DFT results

hybrid DFT (HSE06) gives the Fe_i-Zn_Si complex in diamond cubic elemental silicon (space group Fd-3m, cubic) (charge -1, spin 3/2, about C3v symmetry, nucleus: Fe with 1 Zn at 2.46 Å and 9 Si at 2.46 to 2.81 Å, part of the defect and with the most spin) (remark: transition-metal guests' couplings missed their lab check; the orbital term is left out, and may be large) an isotropic component of the ⁵⁷Fe A tensor of -14.0 MHz and a ⁵⁷Fe dipolar hyperfine parameter A_dip (A∥ = A_iso + 2A_dip) of 3.49 MHz.